According to HSE06, the (111) surface plane of BaZn2Si2O7 (Cmcm, #63) (terminated by Ba over 2 O, from the bulk band edges) has an ionization potential of 6.6 eV.
According to r2SCAN, the (010) surface plane of BaCr10S16 (P-1, #2) (terminated by 2 S over BaCr2, from the bulk band edges) has an ionization potential of 6.2 eV.
At the HSE06 level, the (100) surface plane of La3Si6N11 (P4bm, #100) (terminated by N over Si, from the bulk band edges) shows an ionization potential of 5.3 eV.
According to r2SCAN, the (112) surface plane of Ti2Pt2GaSb (I-42d, #122) (terminated by Ti over Ti and 2 Pt, from the bulk band edges) has an ionization potential of 3.9 eV.
At the r2SCAN level, the (11-20) surface plane of Mg2InSbO6 (R3, #146) (terminated by O over O and O, from the bulk band edges) shows an ionization potential of 8.0 eV.
At the HSE06 level, the (001) surface plane of Hg2Cd3SeS4 (I-4m2, #119) (terminated by a half-occupied layer of Hg over S, from the bulk band edges) shows an ionization potential of 5.9 eV.
At the r2SCAN level, the (101) surface plane of CaFe2O4-type CaGa2O4 (terminated by O (out of GaO) over O, Ga (out of GaO) and Ca, from the bulk band edges) shows an ionization potential of 7.7 eV.
According to r2SCAN, the (20-1) surface plane of Cu3In2GaSe6 (C2, #5) (terminated by 3 Se over Cu3InGa2, from the bulk band edges) has an ionization potential of 5.0 eV.
At the r²SCAN+U level, the (001) surface plane of FeSn(PO4)2 (P21/m, #11) (terminated by O over P, from the bulk band edges) shows an ionization potential of 8.4 eV.
At the r²SCAN+rVV10 level, the (001) surface plane of Sr2SnGeTe4 (P2/m, #10) (terminated by a half-occupied layer of SnGe over 2 Te, from the bulk band edges) shows an ionization potential of 4.7 eV.
According to r²SCAN+rVV10, the (001) surface of BaSrCa2S4 (Imma) (ending in BaCaS2 over S, from the bulk band edges) has an ionization potential of 4.5 eV.
According to r2SCAN, the (10-1) surface of SrCaSiO4 (P21/m) (ending in Ca over O, from the bulk band edges) has an ionization potential of 4.4 eV.
According to HSE06, the (11-2) surface plane of α-Zn3(PO4)2 (C2/c, #15) (terminated by Zn over ZnO2, from the bulk band edges) has an ionization potential of 8.6 eV.
According to r2SCAN, the (110) surface of BaGa2O3S (Imm2) (ending in S over GaO, from the bulk band edges) has an ionization potential of 7.0 eV.
According to HSE06, the (110) surface of InAlN2 (I-42d) (ending in N over InAl, from the bulk band edges) has an ionization potential of 6.3 eV.
According to r²SCAN+rVV10, the (11-20) surface plane of MgCd4Se5 (R3m, #160) (terminated by MgCd4Se5 over MgCd4Se5, from the bulk band edges) has an ionization potential of 6.0 eV.
At the r2SCAN level, the (001) surface plane of HfTi2Ni4Sb4 (I-42m, #121) (terminated by a half-occupied layer of Ni over HfSb2, from the bulk band edges) shows an ionization potential of 4.6 eV.
At the HSE06 level, the (112) surface plane of Ba2AgF8 (Immm, #71) (terminated by F over Ba, from the bulk band edges) shows an ionization potential of 8.6 eV.
According to HSE06, the (110) surface plane of SrCa3F8 (Pm-3m, #221) (terminated by SrCaF4 over Ca2F4, from the bulk band edges) has an ionization potential of 8.4 eV.
At the r2SCAN level, the (2-1-16) surface plane of ScAl(BO3)2 (R-3, #148) (terminated by O over B, O, O, O, ScAl and O, from the bulk band edges) shows an ionization potential of 7.5 eV.
At the r²SCAN+rVV10 level, the (0001) surface plane of Ge2O3 (R-3, #148) (terminated by Ge over 3 O, from the bulk band edges) shows an ionization potential of 5.7 eV.
According to r2SCAN, the (114) surface plane of PbZr3O8 (I-42m, #121) (terminated by a half-occupied layer of O over 2 O (out of 3 O) and PbZr, from the bulk band edges) has an ionization potential of 7.9 eV.
At the HSE06 level, the (101) surface plane of BaCo(SeO3)2 (Pnma, #62) (terminated by Co over O, 2 O and Se, from the bulk band edges) shows an ionization potential of 6.7 eV.
According to r2SCAN, the (10-1) surface plane of double perovskite Ca2ScSbO6 (terminated by O over O and O, from the bulk band edges) has an ionization potential of 6.7 eV.